Task: estimate the transition-state theory on rev-vdW-DF2//r2SCAN+rVV10 (no better than guessing on published processes) result for the initial uptake of TiCl4 with no inhibitor on clean Co(0001) compared with amorphous TiO2 with an OH density of 4.1 nm⁻² (precursor partial pressure 10 Pa) (remark: this method missed its lab check on sticking probabilities; first steps on ideal surfaces, not a film's selectivity; one patch of a glass that a learned potential made; this approach missed its lab check on selectivity; uptake on Co(0001) may be too high; uptake on TiO2 may be too high).
Answer: log10[uptake rate on Co(0001) / uptake rate on TiO2] at 150 °C 0.0, log10[uptake rate on Co(0001) / uptake rate on TiO2] at 250 °C 0.0 and log10[uptake rate on Co(0001) / uptake rate on TiO2] at 350 °C 0.0